Computed values

With DFT (r2SCAN), we obtain for CuAl2-type Ta2Ni in I4/mcm a formation energy of -0.26 eV per atom.
Calculations on MgAl2S4 in P-3m1, trigonal with r2SCAN+rVV10 yield a formation energy of -1.38 eV per atom.
With DFT (r2SCAN), we obtain for Sr2NiSi in P21/m, monoclinic a formation energy of -0.34 eV per atom.
Calculations on DyBi in Fm-3m, cubic with DFT (r2SCAN) yield a formation energy of -1.11 eV per atom. Measurements on it find a formation enthalpy of -45 kcal/mol (NaCl type).